Calculations on yttrium oxyselenide (P-3m1, No. 164) with DFT-r2SCAN yield a computed least direct gap of 2.90 eV.
Calculations on Ag2GaS2Cl (Cmc21) with r2SCAN+rVV10 yield a computed least direct gap of 1.44 eV.